bare W(110), reaction AlHMe2 → AlMe2* + H* (dissociative adsorption), 1.13 nm² cell; r2SCAN+rVV10; QTAIM (Bader) charge of the reacting Al atom at the transition state 1.97 e; QTAIM (Bader) charge of the reacting H atom at the transition state -0.51 e
amorphous Al2O3 with 7.2 F per nm², etch step *AlF + *O + HF(g) + H2O(g) → *AlF-F + *O-H + H2O(g) (HF splitting its H-F bond over AlF and O, with H2O as the proton's relay), at a site with one Al that starts bonded to F at 1.78, O at 1.80, O at 1.88, O at 1.88 and O at 1.88 Å, 1.11 nm² cell; r2SCAN+rVV10 (remark: one patch of a glass that a learned potential made; one site of one small amorphous model; the saddle covers only a later part of the step; the surface is metastable, as it has a lower form; charges from the smooth valence density); net atomic charge of the reacting Al in the TS from Bader analysis 2.52 e; net atomic charge of the reacting F in the TS from Bader analysis -0.85 e